Ba$_{2}$Ag$_{6}$As$_{5}$ in I4/mmm, (101) slab, 8.9-Å-thick slab by GGA-PBEsol → WF 4.17 eV
Li$_{2}$CdSb, (110)-oriented slab, around 7 Å in thickness by GGA-PBEsol → WF 3.91 eV
CaZnPtGe2 in I-4m2, (100) surface, 6.2 Å film by r²SCAN+SOC → WF 3.98 eV
Nb$_{4}$GaSb$_{2}$ in I4/mcm, (101) slab, 11.2-Å-thick slab by GAM → WF 3.83 eV